| formula | symmetry | case | method | remark | surface energy [J/m2] |
|---|---|---|---|---|---|
| hexagonal La2Ni2AsP(11-20) | No. 187 | 4.1 Å film | PBEsol | - | 1.38 |
| V2Rh3 | Immm | (001) surface, 13.7 Å film | r2SCAN+SOC | - | 2.26 |
| MoCoNi2Si5 | Imm2 | (010) surface, 5.7 Å film | optPBE-vdW | doubtful: it includes the strain energy of another functional's geometry | 1.61 |
| tetragonal FeCo5Zn2(100) | No. 139 | 3.9 Å film | HSE06 | doubtful: it includes the strain energy of another functional's geometry | 1.64 |
| orthorhombic Zr2O(010) | No. 58 | 8.5 Å film | HSEsol | doubtful: it includes the strain energy of another functional's geometry | 2.78 |
| SrPdSb | P-6m2 | (11-20) surface, 6.8 Å film | r2SCAN | - | 0.97 |
| trigonal NbW2(10-10) | No. 164 | 3.9 Å film | PBEsol | - | 3.58 |
| hexagonal Mg2RuSn(0001) | No. 194 | 8.6 Å film | PBEsol | - | 0.96 |
| hexagonal PdNi5(10-10) | No. 189 | 3.8 Å film | r2SCAN | doubtful: it includes the strain energy of another functional's geometry | 2.19 |
| monoclinic Ti3Nb2C4(001) | No. 12 | 6.5 Å film | N12 | doubtful: it includes the strain energy of another functional's geometry | 2.65 |
| pyrite-type GeN2(110) | No. 205 | 8.3 Å film | TPSS | doubtful: it includes the strain energy of another functional's geometry | 2.35 |
| hexagonal Ta2IrAl3(10-10) | No. 194 | 8.9 Å film | r2SCAN | - | 2.00 |
| rhombohedral Pt3Ni4(11-20) | No. 166 | 5.3 Å film | PBEsol | - | 2.31 |
| hexagonal Mg6La2Ge3(10-10) | No. 189 | 14.2 Å film | PET-OMAD-S (machine-learned potential) | - | 0.78 |
| monoclinic Ga2Ti2O7(010) | No. 14 | 9.8 Å film | PBEsol | - | 0.95 |
| NbMnAs | P-62m | (10-10) surface, 5.6 Å film | r2SCAN | not the ground state | 1.51 |